Simulation summary

At the HSE06 level, the point defect Mg_{i} in Mg3BiN [#221] (remark: further charges may be stable) shows a (2+/+) charge transition level above the VBM of 1.25 eV, a (2+/+) charge transition level below the CBM of 0.02 eV, a (+/0) charge transition level above the VBM of 1.26 eV and a (+/0) charge transition level below the CBM of 0.00 eV.
At the r2SCAN with HSE06 band edges level, the point defect Li_{i} in ilmenite-type LiNbO3 [#148] (under the most favorable growth conditions for the defect) (remark: further charges may be stable) shows an energy of formation for net charge +1 with the electron chemical potential at the VBM of -3.55 eV and an energy of formation for net charge 0 with the electron chemical potential at the VBM of 1.05 eV.
According to r2SCAN+rVV10 with HSE06 band edges, the point defect Y_{Sr} in SrLaAsSe [#160] (under the most favorable growth conditions for the defect) has a formation energy with the Fermi level at midgap of -0.27 eV.
At the r2SCAN+U level, a random alloy of Sr3VMnO7 [I4/mmm] shows a mean magnitude of m_s(V) inside atomic spheres of 0.14 μB and a mean magnitude of m_s(Mn) inside atomic spheres of 3.10 μB.
At the r2SCAN level, the (110) surface of Sr3Nb4O12 [#204] (terminated by a half layer of O over 2 O and Sr2Nb2O2) shows a vacuum work function of 3.99 eV.
At the DD-RSH-CAM level, Sc on C's site in 4H-SiC [P63mc] (site 2b at 1/3 2/3 0.44) (remark: further charges may be stable) shows a (3+/2+) charge transition level above the VBM of 0.70 eV, a (3+/2+) charge transition level below the CBM of 2.66 eV, a (2+/+) charge transition level above the VBM of 1.16 eV, a (2+/+) charge transition level below the CBM of 2.20 eV, a (+/0) charge transition level above the VBM of 2.91 eV and a (+/0) charge transition level below the CBM of 0.45 eV.
At the r2SCAN+rVV10 level, electron self-trapping in CaZn2Sb2 [#164] (remark: no self-trapped carrier was found) shows a stabilisation energy of the self-trapped state of 0.00 eV.
According to r2SCAN, the (01-11) surface of Sr3Al2NbO9 [#164] (terminated by Al2NbO6 over Sr3O3) has a vacuum work function of 6.25 eV.